Relaxed structures from a DFT study of W at the coincidence interface of Rh(111) with β-Si3N4(0001)

They can include metastable forms and reference structures, such as a clean host or a free molecule. Learned potentials proposed many of the starting structures, and made any amorphous part.

A slab (N96Rh125Si72W, net moment 2 μB), relaxed in r2SCAN with the first 67 atoms held:
294
Lattice="13.4368 0 0 -6.7184 11.6366 0 0 0 34" pbc="T T F"
N 11.208 1.063 15.329
N 2.041 1.396 15.323
N 6.912 1.42 15.329
N 4.489 4.951 15.323
N 0.187 5.293 15.323
N 8.804 5.268 15.328
N -2.246 8.872 15.328
N 6.876 9.137 15.328
N 2.033 9.157 15.329
Si 5.164 1.599 15.392
Si -1.199 2.487 15.392
Si 9.484 3.669 15.429
Si -1.53 5.523 15.445
Si 5.546 6.323 15.445
Si 2.751 7.554 15.392
Si 5.152 9.348 15.429
Si -1.201 10.26 15.429
Si -4.018 11.432 15.445
N -2.229 3.907 15.501
N 4.496 7.736 15.501
N -2.269 11.634 15.501
N 2.239 3.88 16.629
N 8.957 0.001 16.717
Si 1.521 2.249 16.732
N -0.155 2.424 16.71
N 4.697 2.535 16.71
Si 4.01 4.074 16.732
Si 1.185 5.317 16.732
N 2.175 6.682 16.71
N -4.48 7.759 16.713
Si 10.708 0.245 16.761
Si 7.87 1.396 16.761
N 9.006 2.753 16.848
Si 8.342 6.039 16.802
N 6.59 6.101 16.846
N -1.86 6.539 16.846
Si -2.683 8.087 16.802
Si 7.775 9.151 16.802
Si 1.574 9.999 16.761
N 4.597 10.22 16.848
N -0.169 10.304 16.848
N -4.733 10.638 16.846
Rh 6.217 4.757 18.527
Rh -0.51 6.887 18.527
Rh -5.709 11.633 18.527
Rh 10.272 2.327 18.563
Rh 8.904 4.658 18.646
Rh -1.767 9.263 18.646
Rh 3.595 9.336 18.563
Rh 6.298 9.356 18.646
Rh -0.433 11.614 18.563
Rh -0.466 2.344 18.696
Rh 4.921 2.306 18.696
Rh 2.261 6.99 18.696
Rh 3.647 0.03 18.823
Rh 8.957 0.001 18.842
Rh 11.728 0.05 18.779
Rh 7.529 2.376 18.779
Rh -1.799 4.586 18.823
Rh -3.114 6.835 18.813
Rh 4.869 7.025 18.823
Rh 7.474 7.038 18.813
Rh 0.896 9.214 18.779
Rh -4.362 9.404 18.813
Rh 2.267 2.317 18.878
Rh 0.871 4.637 18.878
Rh 3.578 4.686 18.878
W 0.238 8.069 6.152
N -2.215 3.883 6.515
N 4.449 7.768 6.49
N -2.202 11.53 6.501
Si 2.64 7.497 6.623
N 11.192 1.029 6.69
N 2.053 1.371 6.717
N 6.93 1.416 6.698
N 4.476 4.938 6.687
N 8.783 5.315 6.687
N 0.12 5.735 6.749
N 6.924 9.182 6.721
Si -1.064 10.088 6.687
N -1.784 8.5 6.803
Si 5.344 1.373 6.937
Si 12.007 2.378 6.947
Si 9.507 3.912 6.947
Si 5.275 6.306 6.931
N 1.786 9.014 6.858
Si 2.855 0 6.967
Si -1.447 5.359 7.017
Si 5.338 9.163 6.965
Si 1.541 2.264 8.045
N 2.195 3.894 8.017
Si 3.967 4.067 8.027
Si 8.257 6.167 8.049
N -4.445 7.774 8.047
N 8.973 0.01 8.075
Si 10.712 0.174 8.063
Si 7.913 1.419 8.055
N 4.645 2.403 8.13
N -0.235 2.54 8.142
Si 1.208 5.354 8.085
N 6.492 6.387 8.144
Si -2.699 7.905 8.126
Si 7.929 9.177 8.065
N 9.009 2.83 8.159
N 2.325 6.681 8.187
Si 1.504 10.091 8.184
N 4.633 10.16 8.162
N -0.221 10.336 8.239
N -4.386 10.551 8.174
N -2.16 6.229 8.268
N 4.467 0.02 9.59
N 11.242 0.981 9.575
N 1.955 1.415 9.575
N 6.961 1.485 9.578
Si 5.205 1.625 9.616
Si -1.207 2.428 9.63
Si 9.421 3.707 9.637
N 11.188 3.852 9.596
N 4.509 4.86 9.561
N 0.221 5.339 9.585
N 8.677 5.296 9.577
Si 5.518 6.303 9.619
Si 2.742 7.579 9.592
N 4.503 7.749 9.572
N -2.206 8.761 9.598
N 1.998 9.18 9.61
N 6.967 9.229 9.584
Si 5.213 9.361 9.634
Si -1.216 10.224 9.627
Si -4.001 11.464 9.639
Si -1.528 5.458 9.695
N 8.955 0.001 11.027
Si 10.704 0.178 11.022
Si 7.919 1.421 11.023
Si 1.529 2.275 11.019
N -0.225 2.452 11.049
N 4.706 2.463 11.046
N 2.238 3.882 11.015
Si 3.988 4.069 11.012
Si 1.21 5.308 11.023
Si 8.243 6.15 11.026
N 2.24 6.736 11.041
N 8.956 7.757 11.03
Si -2.736 7.95 11.042
Si 7.923 9.179 11.03
Si 1.52 10.03 11.045
N 8.95 2.85 11.064
N -2.02 6.336 11.096
N 6.493 6.32 11.057
N -0.233 10.214 11.074
N 4.711 10.211 11.061
N -4.485 10.607 11.068
N 4.473 0.001 12.523
N 11.213 1.022 12.468
N 1.996 1.411 12.468
N 6.941 1.444 12.471
Si 5.186 1.609 12.491
Si -1.204 2.459 12.495
Si 9.451 3.693 12.513
N -2.238 3.883 12.523
N 4.498 4.905 12.465
N 0.224 5.328 12.472
N 8.72 5.291 12.476
Si -1.527 5.493 12.539
Si 5.52 6.336 12.513
Si 2.732 7.569 12.489
N 4.482 7.756 12.516
N -2.228 8.79 12.486
N 1.997 9.171 12.483
N 6.94 9.195 12.477
Si 5.19 9.361 12.511
Si -1.206 10.223 12.516
Si -3.993 11.447 12.52
N 8.957 0.002 13.938
Si 10.706 0.184 13.91
Si 7.922 1.424 13.91
Si 1.525 2.27 13.906
N -0.226 2.451 13.923
N 4.708 2.46 13.923
N 2.24 3.88 13.922
Si 3.993 4.067 13.904
Si 1.205 5.306 13.909
Si 8.256 6.144 13.921
N 2.238 6.729 13.923
N 8.956 7.758 13.945
Si -2.736 7.961 13.927
Si 7.909 9.171 13.923
Si 1.522 10.032 13.916
N 8.961 2.844 13.955
N 6.507 6.317 13.96
N -2.009 6.36 13.972
N -0.226 10.222 13.96
N 4.699 10.213 13.955
N -4.504 10.6 13.964
Rh 11.618 1.544 20.849
Rh 2.249 8.555 20.85
Rh 0.89 1.523 20.922
Rh 6.285 1.526 20.851
Rh 4.947 3.884 20.922
Rh 0.877 6.216 20.921
Rh 8.921 6.184 20.914
Rh -3.104 8.507 20.913
Rh 4.916 8.553 20.949
Rh 7.617 8.568 20.913
Rh 3.631 1.539 20.979
Rh 8.952 1.555 20.958
Rh -0.479 3.836 20.979
Rh 2.238 3.872 21.032
Rh 7.598 3.89 20.963
Rh 10.286 3.851 20.952
Rh -1.786 6.183 20.962
Rh 3.564 6.248 20.979
Rh 6.25 6.204 20.963
Rh -0.454 8.507 20.964
Rh 0.889 10.848 20.957
Rh -4.467 10.872 20.963
Rh -1.767 10.854 20.953
Rh 3.593 10.856 20.96
Rh 6.292 10.862 20.966
Rh -0.441 0.77 23.133
Rh 2.243 0.772 23.149
Rh 4.942 0.77 23.14
Rh 7.616 0.773 23.129
Rh 10.303 0.765 23.128
Rh 6.266 3.103 23.133
Rh 8.947 3.103 23.144
Rh 11.637 3.081 23.143
Rh -0.45 5.418 23.149
Rh 4.921 5.426 23.148
Rh 10.289 5.415 23.131
Rh 0.89 7.745 23.134
Rh 3.574 7.765 23.14
Rh 6.268 7.766 23.129
Rh 8.957 7.75 23.093
Rh -3.122 10.072 23.131
Rh -0.45 10.066 23.144
Rh 2.233 10.077 23.129
Rh 4.938 10.085 23.145
Rh 0.886 3.097 23.166
Rh 3.585 3.089 23.167
Rh 2.244 5.432 23.165
Rh 7.595 5.433 23.152
Rh -1.791 7.732 23.152
Rh -5.807 10.089 23.155
Rh -0.459 2.316 25.312
Rh 2.241 2.319 25.338
Rh 4.934 2.314 25.312
Rh 7.61 2.314 25.323
Rh 10.294 2.316 25.304
Rh -1.799 4.642 25.324
Rh 0.894 4.644 25.338
Rh 3.58 4.648 25.336
Rh 6.268 4.641 25.323
Rh 8.953 4.646 25.319
Rh -3.144 6.97 25.298
Rh -0.444 6.975 25.323
Rh 2.241 6.985 25.311
Rh 4.924 6.981 25.323
Rh 7.614 6.984 25.297
Rh -4.472 9.296 25.3
Rh -1.79 9.298 25.32
Rh 0.9 9.302 25.323
Rh 3.583 9.308 25.304
Rh 6.271 9.303 25.32
Rh -5.828 11.633 25.324
Rh -3.129 11.625 25.324
Rh -0.444 11.626 25.304
Rh 2.239 11.628 25.312
Rh 4.924 11.633 25.324
Rh 0.894 1.546 27.476
Rh 3.587 1.542 27.479
Rh 6.271 1.541 27.471
Rh 8.954 1.543 27.47
Rh 11.64 1.549 27.471
Rh -0.456 3.872 27.481
Rh 2.238 3.874 27.492
Rh 4.926 3.873 27.475
Rh 7.611 3.876 27.477
Rh 10.298 3.875 27.475
Rh -1.791 6.203 27.46
Rh 0.896 6.203 27.474
Rh 3.584 6.207 27.479
Rh 6.272 6.2 27.46
Rh 8.956 6.204 27.46
Rh -3.139 8.526 27.462
Rh -0.449 8.526 27.479
Rh 2.242 8.531 27.471
Rh 4.927 8.53 27.475
Rh 7.617 8.527 27.463
Rh -4.483 10.856 27.462
Rh -1.791 10.854 27.476
Rh 0.899 10.856 27.471
Rh 3.581 10.86 27.472
Rh 6.27 10.857 27.478
